Calculated properties

a bilayer of ZrSSe (S-Zr-Se from the bottom) on ZrSe2 sliding from AbC AcB to AbC BaC stacking (sites lettered from the bottom, anions in capitals, strained to a common lattice) was studied in HSE06-D3(BJ) on r2SCAN+rVV10 geometries (remark: not checked against measurements), where its change in the electrostatic potential step (top vacuum minus bottom vacuum) equals -46.9 mV and its 2D ferroelectric polarization (half the magnitude of the out-of-plane dipole change per area on switching) equals 0.207 pC/m. an antiparallel bilayer of Sb2Te3 sliding from AbCaB CbAcB to AbCaB AcBaC stacking (sites lettered from the bottom, anions in capitals) was studied in HSE06-D3(BJ) on r2SCAN+rVV10 geometries (remark: not checked against measurements), where its change in the electrostatic potential step (top vacuum minus bottom vacuum) equals -86.6 mV and its 2D ferroelectric polarization (half the magnitude of the out-of-plane dipole change per area on switching) equals 0.383 pC/m.